First-principles data

- beta-silicon nitride, pair made of antisite Si on the N sublattice and a N vacancy defect, first N site 3-coordinate by Si, mean 1.74 Å, second N site 3-coordinate by Si, mean 1.74 Å, spin-only moments 0 μB (charge 0) and 1 μB (charge -1), charge 0 in a higher-lying local minimum: DD-r2SCAN (remark: one charge is never the lowest (negative U)) ΔQ in the one-dimensional configuration coordinate diagram (0/-1) 2.08 amu^½ Å, maximum atomic displacement between charge states 0 and -1 0.18 angstrom
- monoclinic hafnium oxide, Ta interstitial, spin magnetic moments of 1 and 0 μB in charge states +2 and +1, respectively: HSE06 ΔQ in the one-dimensional configuration coordinate diagram (+2/+1) 2.44 amu^½ Å, maximum atomic displacement between charge states +2 and +1 0.12 angstrom
- Si (silicon), substitutional Be, spin magnetic moments of 1 and 0 μB in charge states -1 and -2, respectively: HSE06 ΔQ in the one-dimensional configuration coordinate diagram (-1/-2) 1.06 amu^½ Å, maximum atomic displacement between charge states -1 and -2 0.10 angstrom